Simulation summary

With rev-vdW-DF2, we obtain for the decomposition of surface-bound Zn(C2H5)2F to surface-bound Zn(C2H5)2 and fluorine adatom on Mo(110) (remark: this method missed its lab check; a bond is so stretched that an adsorbate may be little more than its pieces; the path may not begin at the reactant's pose; no saddle was found on the path) a proposed-path barrier height above the adsorbed initial state of 0.00 eV.
With r2SCAN+rVV10//rev-vdW-DF2, we obtain for CHCCH* → CHC* + CH* on Ru(10-11) (remark: the same calculation in rev-vdW-DF2 missed its lab check; no saddle, as the path falls straight to the products) a proposed-path barrier height above the adsorbed initial state of 0.74 eV.
Calculations on Si3H8(ads) → SiH3SiHSiH3(ads) + H(ads) on CoSi(100) with mixed Co/Si termination with r2SCAN+rVV10//rev-vdW-DF2 (remark: the same calculation in rev-vdW-DF2 missed its lab check; an adsorbate has partly split; it probably has a faster way to split; no saddle was found on the path; the slab's lower magnetic state isn't used) yield a proposed-path barrier height above the adsorbed initial state of 0.31 eV.
Calculations on the reaction AlH(acac)* → Al(acac)* + H* on Ir(111) (acac: acetylacetonate) with optB88-vdW//rev-vdW-DF2 (remark: the same calculation in rev-vdW-DF2 missed its lab check; a stray imaginary mode, so a lower structure may lie near; no saddle was found on the path) yield a proposed-path barrier height above the adsorbed initial state of 0.21 eV.
Calculations on H loss from SiHCH3* to give SiCH3* and H* on the Si-terminated (10-11) facet of hexagonal-phase MoSi2 with rev-vdW-DF2 (remark: this method missed its lab check; no saddle was found on the path) yield a proposed-path barrier height above the adsorbed initial state of 0.01 eV.
Calculations on the reaction Co(Me-amd)2* → Co(Me-amd)* + Me-amd* on Si-terminated CoSi2(111) (Me-amd: N,N'-dimethylacetamidinate) with optB88-vdW//rev-vdW-DF2 (remark: the same calculation in rev-vdW-DF2 missed its lab check; no saddle, as the path falls straight to the products) yield a proposed-path barrier height above the adsorbed initial state of 0.10 eV and an E_a,app along the proposed path (gas-phase reactant as reference) of -3.98 eV.
With RPBE//rev-vdW-DF2, we obtain for Al(C2H5)2Cl(ads) → Al(C2H5)2(ads) + Cl(ads) on Al3Sc(111) with mixed Al/Sc termination (remark: no saddle was found on the path) a proposed-path barrier height above the adsorbed initial state of 0.16 eV and an E_a,app along the proposed path (gas-phase reactant as reference) of -0.35 eV.
Calculations on the elementary step AlHCl* → AlCl* + H* on the Al-terminated (110) surface of γ-TiAl with RPBE//rev-vdW-DF2 (remark: no saddle was found on the path) yield a proposed-path barrier height above the adsorbed initial state of 0.15 eV.